DFT results

InAl2P2As (I-4m2), -4.5% biaxial strain in the (110) plane | PBEsol | strain energy: 34.01 meV/atom | average in-plane normal stress (+ tensile, − compressive): -5.540 GPa
ordered Si0.5Ge0.5 (R-3m, no. 166), biaxially strained by +1.5% in the (0001) plane, cell otherwise fixed | MACE-MPA-0 (machine-learned potential) | strain energy: 5.749 meV/atom | average in-plane normal stress (+ tensile, − compressive): 2.731 GPa